the study of adsorption in HSE06 (starting from r²SCAN+rVV10's structures) gives the Ag2HgSnTe2S2(100) surface in C2 an E_ads of CO (HSE06) of -0.05 eV. r2SCAN predicts that Sr2Ti6O11N2 in C2/m has a calculated band gap Eg of 2.26 eV. HSE06+D3 gives GeSiSe3 in C2/m a calculated band gap Eg of 1.46 eV. r²SCAN+rVV10 predicts that MnNiSi2 in P21 has a net spin moment of 0.00 μB per atom.